Calculated properties

crystal, symmetry, case, theory, remark, largest spin moment on one atom [μB]
neptunium(III) bromide, P6₃/m, -, HISS, -, 3.827
LiH2SeI, Pmma, "Sb substituting for Se, 1 in 8", DFT-HSE06, doubtful: the result may have an error that comes from the set-up or the analysis, 0.072
hexagonal uranous-uranic oxide, -, -, LDA+U, -, 0.603
potassium neodymium double tungstate, C2/m, -, DD-r2SCANH, -, 2.701
MnPtF6, R-3, "(10-10) surface, 7.6 Å film", DFT-r2SCAN, not the ground state, 4.142
Ca₂MnSnSe₄, P2/m, -, r2SCAN+rVV10, -, 4.648
WMoSSe₃, -, "In_W in a sheet, 1 in 6", DFT-r2SCAN, -, 0.483
HfTi₂VO₈, Cm, -, DFT-PBEsol, -, 0.725
MoInO₄, Cmmm, "(010)-oriented surface, 13.6 Å film", rVV10, -, 0.908
Ga₂V₂O₇, C2/m, "(010)-oriented surface, 12.8 Å film", MGGAC, -, 1.058
BaMnPtO₆, P312, "(11-20)-oriented surface, 7.7 Å film", DFT-r2SCAN, -, 2.568
RbHoS₂, R-3m, "(11-20)-oriented surface, 6.0 Å film", DFT-PBEsol, not the ground state, 3.793